Simulation summary

Within r2SCAN+rVV10 with HSE06 band edges, Pnma NdRhO3(100) on Cmcm Ta3N5(001) (remark: 4f levels left out) is found to have a valence offset (film less substrate) of -0.529 eV and a conduction offset (film less substrate) of -0.502 eV.
Within r2SCAN+rVV10 with HSE06 band edges, a Lu2O3(100)/La2Sn2O7(100) heterostructure is found to have a valence offset (film less substrate) of -0.0971 eV and a conduction offset (film less substrate) of 1.18 eV.
a NaI(100)/Te(10-10) heterostructure was studied in r2SCAN+rVV10 with HSE06 band edges, where its valence offset (film less substrate) equals -1.48 eV and its conduction offset (film less substrate) equals 2.57 eV.
Within r2SCAN+rVV10 with HSE06 band edges, a PbI2(0001) [4H polytype]/MoSe2(0001) heterostructure is found to have a valence offset (film less substrate) of -1.10 eV and a conduction offset (film less substrate) of -0.298 eV.
Within r2SCAN+rVV10 with HSE06 band edges, a CaIn2P2(0001)/TiS3(001) heterostructure is found to have a valence offset (film less substrate) of 0.0723 eV and a conduction offset (film less substrate) of 0.127 eV.
a Sb2TeSe2(0001)/BaCl2(001) heterostructure was studied in r2SCAN+rVV10 with HSE06 band edges, where its valence offset (film less substrate) equals 2.25 eV and its conduction offset (film less substrate) equals -3.50 eV.
Within r2SCAN+rVV10 with HSE06 band edges, a SnO(001)/CaF2(110) heterostructure is found to have a valence offset (film less substrate) of 4.38 eV and a conduction offset (film less substrate) of -4.87 eV.
a KHoS2(0001)/MgAl2C2(0001) heterostructure was studied in r2SCAN+rVV10 with HSE06 band edges (remark: 4f levels left out), where its valence offset (film less substrate) equals 1.87 eV and its conduction offset (film less substrate) equals 2.52 eV.
Within r2SCAN+rVV10 with HSE06 band edges, a TeO2(101)/SnNb2O6(001) heterostructure is found to have a valence offset (film less substrate) of -1.20 eV and a conduction offset (film less substrate) of 0.442 eV.
In the lab, the interface of GaN with HfO2 shows a valence band offset of 0.3 eV (in size) and a conduction band offset of 1.7 eV (HfO2's edge is the higher, ALD HfO2, XPS). Within r2SCAN+rVV10 with HSE06 band edges, a hexagonal GaN(10-10)/HfO2(001) (Pbca) heterostructure, fit 2 is found to have a valence offset (film less substrate) of 2.44 eV and a conduction offset (film less substrate) of -0.371 eV.
a KZnF3(110)/Si(110) heterostructure, fit 3 was studied in r2SCAN+rVV10 with HSE06 band edges, where its valence offset (film less substrate) equals -3.95 eV and its conduction offset (film less substrate) equals 1.31 eV.
an AlGaAs2(001) [zincblende (100)]/TiO2(100) (P4_2/mnm) heterostructure was studied in r2SCAN+rVV10 with HSE06 band edges, where its valence offset (film less substrate) equals 2.92 eV and its conduction offset (film less substrate) equals 1.29 eV.
Within r2SCAN+rVV10 with HSE06 band edges, P42/mnm GeO2(100) on C2/m Sc2Si2O7(110) is found to have a valence offset (film less substrate) of -1.11 eV and a conduction offset (film less substrate) of -3.75 eV.
Within r2SCAN+rVV10 with HSE06 band edges, Fm-3m Xe(111) on C2221 Y3TaO7(110) is found to have a valence offset (film less substrate) of -1.27 eV and a conduction offset (film less substrate) of 0.633 eV.
Within r2SCAN+rVV10 with HSE06 band edges, a LaAsTe(100)/CuInS2(110) heterostructure is found to have a valence offset (film less substrate) of 0.532 eV and a conduction offset (film less substrate) of -0.201 eV.
a Mg2Ge(110)/BeAl2O4(010) heterostructure was studied in r2SCAN+rVV10 with HSE06 band edges, where its valence offset (film less substrate) equals 5.08 eV and its conduction offset (film less substrate) equals -2.90 eV.